A neutral Se interstitial in NaCr5Se8 (C2/m) (28-atom cell, from the pure elements) was studied in BLYP (remark: doubtful: it includes the strain energy of another functional's geometry), where its formation enthalpy equals 1.84 eV.